At the LAK on r2SCAN geometries level, an O atom (bonded to 1 In, 1 Ga and 1 Zn; 2.94 Å from the defect) at interstitial H (charge -1; as H on metal; nearest metals In at 1.9 Å, In at 2.0 Å, Zn at 3.3 Å, Zn at 3.3 Å and Ga at 3.3 Å) in non-crystalline InGaZnO<sub>4</sub> (remark: such values missed their lab check; a learned potential made the glass; usually not the lowest form at this charge; the sign means little, as η is near 1) shows a ¹⁷O NMR quadrupolar coupling parameter C_Q of 3.61 MHz.
At the r2SCAN+rVV10 level, an adsorbed O monomer on the clean (0001) surface of beta-Si<sub>3</sub>N<sub>4</sub> (remark: not checked against measurements; the surface is metastable, as it has a lower form) shows an E<sub>ads</sub> (vs. isolated atom, negative = bound) of -3.885 eV.
According to r2SCAN+rVV10, the reaction [CH3S]* + Hf(NMe2)4 → NMe2* + [CH3S]Hf(NMe2)3 (Hf(NMe2)4 = tetrakis(dimethylamido)hafnium) at a full inhibitor layer of methanethiol (bound by MeSH → CH3S* + ½ H2; 6.3 per nm²) on bare Ru(0001) (1.57 nm² cell) has a QTAIM charge of the reacting Ru atom at the transition state of 0.23 e, a QTAIM charge of the reacting S atom at the transition state of -0.41 e, a QTAIM charge of the reacting Hf atom at the transition state of 2.36 e and a QTAIM charge of the reacting N atom at the transition state of -1.11 e.
According to transition-state theory on r2SCAN+rVV10, the reaction OctSH → C8H17S* + H* (by S-H scission, opening one of the surface's Si-O bonds; OctSH = 1-octanethiol) on SiOCH, modeled as methylated amorphous SiO<sub>2</sub> with 2.8 Si-CH<sub>3</sub> and 1.4 OH per nm² (2.90 nm² cell, gas at 10 Pa) (remark: this method missed its lab check on sticking probabilities; one patch of a glass that a learned potential made; the product can fall back, so it assumes a further step that takes 1 s; the slab may have a lower form) has a log10(r<sub>net</sub> / s⁻¹) per site at 150 °C, competing reactions neglected of -10.1, a log10(r<sub>net</sub> / s⁻¹) per site at 250 °C, competing reactions neglected of -11.1, a log10(r<sub>net</sub> / s⁻¹) per site at 350 °C, competing reactions neglected of -11.8 and a log10(r<sub>net</sub> / s⁻¹) per site at 450 °C, competing reactions neglected of -12.3.
At the r2SCAN molecular dynamics level, one impact of a neutral 5 eV Ar atom on graphite (0001) (incident at 60° from the normal, on a line that passes 1.74 Å from C at the top and 1.03 Å from C at the top, slab at 0 K, depths below the host's highest atom, negative above it) (remark: one trajectory, not a mean) shows a projectile depth at 1.3 fs of -3.47 Å, a projectile depth at 15.6 fs of -3.11 Å, a projectile depth at 28.6 fs of -2.80 Å, a projectile depth at 41.6 fs of -2.52 Å, a projectile depth at 57.2 fs of -2.30 Å and a projectile depth at 72.8 fs of -2.26 Å.
According to transition-state theory on rev-vdW-DF2//r2SCAN+rVV10, the reaction [CH3O]* + Hf(NMe2)4 → NMe2* + [CH3O]Hf(NMe2)3 (Hf(NMe2)4 = tetrakis(dimethylamido)hafnium) at a full inhibitor layer of trimethoxy(propyl)silane (bound by Si(nPr)(OMe)3 → SiC5H13O2* + CH3O*; 1.7 per nm²) on TiN (100), bare (1.78 nm² cell, gas at 10 Pa) (remark: not checked against measurements; an unconfirmed saddle; its electronic state is in doubt; other bonds change too; the separated products may be too high; with estimated vibrations) has a log10(r<sub>net</sub> / s⁻¹) per site at 150 °C, competing reactions neglected of -15.3, a log10(r<sub>net</sub> / s⁻¹) per site at 250 °C, competing reactions neglected of -13.9 and a log10(r<sub>net</sub> / s⁻¹) per site at 350 °C, competing reactions neglected of -12.8.
At the HSE06 level, a Se atom occupying an O lattice site in monoclinic hafnium oxide (on the O site with 3 Hf neighbours at a mean 2.08 Å, net spin 0 μB at charge +6 and 1 μB at charge +5, in a metastable form at charge +5) (remark: it has rearranged away from the named sites; one charge is never the lowest (negative U); an unsure charge correction; such values missed their lab check) shows a ΔE<sub>rel</sub> at q = +6, initial geometry q = +5 of 2.13 eV, a Huang–Rhys factor in charge state +6, starting from the geometry of charge state +5 of 43, an effective vibrational energy ħΩ of the charge +6 state along the +6/+5 configuration coordinate of 47 meV, a ΔE<sub>rel</sub> at q = +5, initial geometry q = +6 of 1.47 eV, a Huang–Rhys factor in charge state +5, starting from the geometry of charge state +6 of 57 and an effective vibrational energy ħΩ of the charge +5 state along the +6/+5 configuration coordinate of 22 meV.
According to r2SCAN-D4//ωB97X-D3(BJ), dissociative electron attachment to gas-phase Rh(OH)<sub>3</sub> producing Rh(OH)<sub>2</sub>⁻ and OH (remark: not checked against measurements) has a reaction threshold energy from thermochemistry at 0 K of 1.13 eV.
At the r2SCAN ΔSCF level, S on Si's site next to interstitial O in diamond cubic Si in Fd-3m (charge +2, atom: S with 4 Si at 2.33 to 2.47 Å and 1 O at 2.84 Å, part of the defect) (remark: such values missed their lab check, which had only other elements; one k-point can split like atoms by about 0.3 eV; less sure, as charge may have moved towards the hole) shows a S 2p XPS chemical shift vs. S on the Si site (q = 0) of 1.36 eV and a S 2p XPS shift due to final-state effects (referenced to sulfur substituting for silicon in the 0 charge state) of 0.19 eV.
According to r²SCAN, a Ni atom occupying an In lattice site in bixbyite indium oxide (in its lowest form at each charge) (remark: the supercell may bias an open shell's anisotropy; not checked against measurements) has a strain derivative of the defect formation energy, dE_f/dε, for biaxial tension in the (001) plane, q = -1, E<sub>F</sub> at the VBM of 58 meV/%, a dE_f/dε for uniaxial stress ∥ [110] (ε > 0 in tension, q = -1, E<sub>F</sub> = E<sub>VBM</sub>, min. over orientations) of 17 meV/% and a formation energy change per unit tensile strain under [110] uniaxial stress, highest value over orientations, q = -1, E<sub>F</sub> at the valence band maximum of 23 meV/%.
At the a mean-field microkinetic model on RPBE//rev-vdW-DF2 (worse than guessing on published processes) level, thermal ALD of IrSi on Si-terminated IrSi(011) (axes b < a < c) from IrCl(CO)3, then SiH2Cl2 (doses: 10 Pa for 2 s then 100 Pa for 10 s, with 5 s purges) (remark: this model missed its lab check; growth from the precursor alone may be false; the model has no sink for the precursor's carbon, so any that stays limits growth; some by-products' volatility is assumed; saturation is unsure, as dense layers rebuild the surface; self-limited growth, off the film's composition) shows a net Ir loading per cycle at T = 300 °C of 0.64 atoms/nm² and a net Si loading per cycle at T = 300 °C of 0.00 atoms/nm².
At the HSE06 level, a Si dangling bond (backed by two Si and one Ge) with added Cl near the interface of HfO2/SiO2 on Si0.75Ge0.25(001) strained to Si (0.5 Å into the Si0.75Ge0.25 from interface 1, the upper (001) face of Si0.75Ge0.25 against SiO2) (remark: one site in one model; the site was built around H, so may be tight; a lower structure may be missing; not checked against measurements) shows a passivation energy referenced to molecular Cl<sub>2</sub> (negative = exothermic, E<sub>F</sub> at mid-gap of Si<sub>0.75</sub>Ge<sub>0.25</sub>) of -2.74 eV and a passivation reaction energy (negative if exothermic) from HCl, releasing 1/2 H2 (Fermi level at mid-gap of Si0.75Ge0.25) of -1.76 eV.